With rMS-RPBEl, we obtain for a neutral aluminum vacancy (11-fold site) in Ag₂Cu₃Al₈ (Cmmm, #65) (26-atom supercell, elemental reference states) (remark: doubtful: it includes the strain energy of another functional's geometry) a ΔEf of 0.51 eV.